Simulation summary

A Nb substitutional on Ta ($\mathrm{Nb_{Ta}}$) in tetragonal TaSiC$_2$ (P$\bar{4}$m2, No. 115) (1 of 8 replaced) was studied in r2SCAN, where its density of states within about 0.4 eV of the Fermi level equals 0.259 states/eV per atom.

Within HSE06, a B substitutional on C ($\mathrm{B_{C}}$) in orthorhombic Hf$_3$CP (Cmcm, No. 63) (1 of 6 replaced) is found to have a density of states within about 0.4 eV of the Fermi level of 0.311 states/eV per atom.

Within HSE06, Sn substituting for Ga (site 2 of 3) in Sr2Rh3PtGa4 (P-4m2) (1 in 16) is found to have a density of states within about 0.4 eV of the Fermi level of 0.316 states/eV per atom.

MoWAu4 (Amm2) was studied in r2SCAN, where its density of states within about 0.4 eV of the Fermi level equals 0.741 states/eV per atom and its energy of mixing from MoAu2 and WAu2 in the Cmcm structure equals -1.007 meV/atom.